Computed values

At the r2SCAN level, LiEuCo$_4$P$_4$ (lithium europium cobalt phosphide) in P4/mmm shows an interband ε2 (3 eV) of 8.8 and an interband ε2 (5 eV) of 8.2. According to r2SCAN, Heusler HoAu$_2$In has an interband ε2 (3 eV) of 5.6 and an interband ε2 (5 eV) of 6.7. According to r2SCAN, La3Zn2Ge4 in C2/m has an interband ε2 (3 eV) of 19 and an interband ε2 (5 eV) of 8.4. According to r2SCAN, Ta$_3$Sn intermetallic in P4/mmm has an interband ε2 (0.5 eV) of 28, an interband ε2 (0.75 eV) of 35, an interband ε2 (1 eV) of 42, an interband ε2 (1.25 eV) of 34, an interband ε2 (1.5 eV) of 30 and an interband ε2 (2 eV) of 23. According to r2SCAN, Ba$_5$PdAu$_4$ intermetallic in P4/mmm has an interband ε2 (0.5 eV) of 15, an interband ε2 (0.75 eV) of 8.3, an interband ε2 (1 eV) of 5.6, an interband ε2 (1.25 eV) of 5.8, an interband ε2 (1.5 eV) of 6.5 and an interband ε2 (2 eV) of 9.2. At the r2SCAN level, ScHfAu$_2$Ga$_2$ intermetallic in P$\bar{6}$m2 shows an interband ε2 (0.5 eV) of 28, an interband ε2 (0.75 eV) of 35, an interband ε2 (1 eV) of 32, an interband ε2 (1.25 eV) of 13, an interband ε2 (1.5 eV) of 18 and an interband ε2 (2 eV) of 23. At the r2SCAN level, Cu3Ag in C2/m shows an interband ε2 (0.5 eV) of 12, an interband ε2 (0.75 eV) of 3.3, an interband ε2 (1 eV) of 1.3, an interband ε2 (1.25 eV) of 0.68, an interband ε2 (1.5 eV) of 0.43 and an interband ε2 (2 eV) of 5.5. According to r2SCAN, Sr2HfIrO6 in Fm-3m has an interband ε2 (0.5 eV) of 1.2, an interband ε2 (0.75 eV) of 0.27, an interband ε2 (1 eV) of 0.09, an interband ε2 (1.25 eV) of 0.03, an interband ε2 (1.5 eV) of 0.00 and an interband ε2 (2 eV) of 0.00.